3C-CSi [No. 216], substitutional rhenium on the carbon site / DD-RSH-CAM / distance from the Re atom to its nearest neighbour, Si (charge 0) 2.19 Å / displacement of the Re atom from the lattice site (charge 0) 1.03 Å
beta-Ga2O3 [No. 12], substitutional lithium on the gallium site complexed with substitutional lithium on the gallium site, in its lowest form at each charge / DD-r²SCAN (remark: not checked against measurements) / relaxation volume (charge 0) 7.1 Å³ / slope of the formation energy with tensile biaxial strain in the (001) plane (charge 0) -289 meV/% / slope of the formation energy with tensile strain under uniaxial stress along [100] (charge 0) -212 meV/%
amorphous In-Ga-Zn oxide (In:Ga:Zn = 3:1:2), In atom (bonded to 6 O at 2.10 to 2.25 Å), defect-free, quenched sample 1 / HSE06 on r²SCAN geometries (remark: such values missed their lab check, which had only other elements; a learned potential made the glass; the sign means little, as η is near 1) / quadrupole coupling C_Q of ¹¹⁵In 155 MHz
clean (110) facet of Mo, reaction [C4H9S]* + HfCl4 → Cl* + [C4H9S]HfCl3* at a full inhibitor layer of butanethiol (bound by BuSH → C4H9S* + ½ H2; 5.9 per nm²), less one molecule per cell,, 1.54 nm² cell / optB88-vdW//r²SCAN+rVV10 (remark: not checked against measurements) / reaction energy (from the separated reactants to the adsorbed products) -0.93 eV
SiHMe3 adsorbed on bare amorphous InGaZnO4, coverage 0.86 per nm², intact / ωB97M-V//r²SCAN+rVV10 (remark: not checked against measurements; one small patch, and a learned potential made the glass; at best metastable, as a reacted form is lower in r2SCAN+rVV10) / adsorption energy (negative if bound) -1.06 eV
gas-phase dissociative ionization e⁻ + SnMe2F2 → SnMeF2 + CH3⁺ + 2 e⁻ / CCSD(T)//ωB97X-D3(BJ) (remark: not checked against measurements) / thermochemical threshold energy at 0 K 12.80 eV
amorphous SiO2 surface model (OH coverage = 4.1 nm⁻²), gain peak (mostly the O-H stretch of OH bonded to Si) in the infrared difference spectrum (after less before, reacting groups only, field normal to the surface, 20 cm-1 line width) of the step O-H* + SiH3(NiPr2) → O-SiH3* + HNiPr2, 1.5 nm² cell / r²SCAN+rVV10 (remark: not checked against measurements; one small patch, and a learned potential made the glass; the product may have lower forms) / infrared intensity gained (per cell, as that of one line of the same height) 5.0 km/mol
one adsorbed In atom on the bare (10-10) surface of AlN, unreacted with the surface / HSE06+D3(BJ)//r²SCAN+rVV10 (remark: the same calculation in r2SCAN+rVV10 missed its lab check; the program warned about an electronic state) / binding energy against the free atom (positive if bound) 2.23 eV
gas-phase reaction TaCl5(NH2Me) → TaCl5 + MeNH2 / PBE0-D3(BJ) / Ta-N distance to the leaving ligand in the reactant 2.328 Å / total Wiberg-Mayer bond order to the leaving ligand 0.38 / relaxed force constant of the bond that breaks 115 N/m / Bader charge on the leaving ligand in the reactant 0.13 e / electronic dissociation energy to unrelaxed fragments 174 kJ/mol
the reaction SiClF* → SiCl* + F* on Si-terminated Mo3Si(110) / r²SCAN+rVV10//rev-vdW-DF2 (remark: the same calculation in rev-vdW-DF2 missed its lab check) / activation barrier from the adsorbed reactant 0.72 eV
isolated neutral O–Pd atom pair, lowest electronic state found, the interaction energy over the bare nuclei's repulsion / scalar-relativistic r²SCAN (remark: not checked against measurements) / screening function (0.2 Å apart) 0.264 / screening function (0.25 Å apart) 0.205 / screening function (0.3 Å apart) 0.160 / screening function (0.35 Å apart) 0.128 / screening function (0.4 Å apart) 0.104 / screening function (0.45 Å apart) 0.0853
SrTiO3 crystallized in a perovskite lattice, (001) film at +3% biaxial strain, space group Ima2, pseudocubic axes a ≤ b, single domain at 0 K and fixed strain / LDA (remark: the same calculation in r2SCAN+rVV10 missed its lab check; the cell is polar, so this may be a frozen ferroelectric's response; omits the quantum motion that keeps real SrTiO3 non-polar) / lowest principal static permittivity 34.9 / middle principal static permittivity 61.7 / highest principal static permittivity 69.0